Task: estimate the r2SCAN result for R8 germanium [R-3, #148] (remark: doubtful: it includes the strain energy of another functional's geometry).
Answer: total-energy difference E − E_P43212 4.98 meV atom⁻¹

Q: What does non-SCC DFTB (tight binding) give for stishovite (SiO2) [P42/mnm]?
A: The total-energy difference E − E_P43212 is 162.4 meV atom⁻¹.